First-principles data

Within r2SCAN+rVV10, orthorhombic Co2 N5 Th3 (No. 71) is found to have a bulk modulus of 214 GPa. triclinic F8 Mo9 O23 (No. 1) was studied in r2SCAN+U+rVV10, where its bulk modulus equals 26 GPa. rhombohedral Al3 Cd1 Sb3 Se1 (No. 160) was studied in r2SCAN, where its bulk modulus equals 52 GPa. Ca3TeSeS (P63mc) was studied in r2SCAN+rVV10, where its bulk modulus equals 52 GPa. triclinic Ca8 Fe8 La8 Mn1 O48 Ta7 (No. 1) was studied in r2SCAN+U, where its bulk modulus equals 158 GPa. Within r2SCAN, tetragonal Cu1 Ni2 Zn4 (No. 139) is found to have a bulk modulus of 139 GPa. KPd5Ge3 (Cmcm) was studied in r2SCAN, where its bulk modulus equals 96 GPa. Within r2SCAN, trigonal Bi4 Hf4 Mn7 (No. 164) is found to have a bulk modulus of 42 GPa. hexagonal Au2 C2 Si1 Ti4 (No. 194) was studied in PBEsol, where its bulk modulus equals 172 GPa. tetragonal Nd3 O16 Pa4 Sm1 (No. 115) was studied in r2SCAN, where its bulk modulus equals 204 GPa. Li2SrAl2O2N2 (P42/m) was studied in r2SCAN+rVV10, where its bulk modulus equals 119 GPa. Within r2SCAN+rVV10, rhombohedral Cd3 F4 S1 (No. 166) is found to have a bulk modulus of 105 GPa. triclinic S22 Sn12 V5 (No. 2) was studied in r2SCAN+rVV10, where its bulk modulus equals 39 GPa. Within r2SCAN, hexagonal Ca1 Os6 Re2 Ru45 Ta2 (No. 187) is found to have a bulk modulus of 320 GPa. tetragonal Al2 Mg1 Nb1 (No. 123) was studied in PBEsol, where its bulk modulus equals 109 GPa. Within PBEsol, Ba2BiScO6 (Fm-3m) is found to have a bulk modulus of 136 GPa.